Calculated properties

Within r2SCAN, N at the Σ13 (431)[-111] symmetric tilt grain boundary in bcc Mo (area per solute atom of 1.01 nm²) (remark: not checked against measurements) is found to have a free-surface segregation energy from an interstitial site in bulk Mo (negative if bound) (solute at its most stable site on either fracture surface) of -2.60 eV. nitrogen at the coincidence-lattice interface between the (001) faces of Mo and TiN (1 solute per 0.79 nm², 8:9 surface unit cell match, twist angle 45°, TiN strain -0.7% and -0.7%) was studied in r2SCAN (remark: not checked against measurements; an idealized interface, with no sites tried inside the TiN), where its free-surface segregation energy from an interstitial site in bulk Mo (negative if bound) (solute on the Mo fracture surface) equals -2.96 eV.